First-principles data

HSE06 hybrid DFT predicts that CsLuCdTe3 (Cmcm) has a theoretical minimum vertical gap between the valence and conduction bands of 2.31 eV, a theoretical E<sub>g</sub>^SOC of 1.97 eV, a ρ of 5.86 g/cc and a decomposition energy ΔE<sub>d</sub> (compound minus competing phases) of -8 meV atom⁻¹. Experimentally, it has a density of 6.106 g/cm³ (orthorhombic, X-ray density).